{"formula": "(0 0 1)-oriented CrB-type YbSi surface", "case": "7.7 Å film", "xc": "PBEsol", "remark": "doubtful", "density of states within about 0.2 eV of the Fermi level [states/eV per atom]": 0.496}
{"formula": "(1 1 0)-oriented L10 MnGa surface", "sg": "P4/mmm, No. 123", "case": "11.3 Å film", "xc": "PBE", "density of states within about 0.2 eV of the Fermi level [states/eV per atom]": 0.597, "spin polarisation near the Fermi level [%]": 3.52, "largest spin moment on one atom [μB]": 2.670}
{"formula": "C1 O2 V2", "sg": "I-4m2, No. 119", "case": "free-standing 2D crystal, 2 layers", "xc": "PBE+D3(BJ)", "density of states within about 0.2 eV of the Fermi level [states/eV per atom]": 0.765, "spin polarisation near the Fermi level [%]": 47.14, "largest spin moment on one atom [μB]": 0.429}
{"formula": "Ni2TlS2", "sg": "I4/mmm", "case": "(101) surface, 3.6 Å film", "xc": "r²SCAN", "density of states within about 0.2 eV of the Fermi level [states/eV per atom]": 0.612}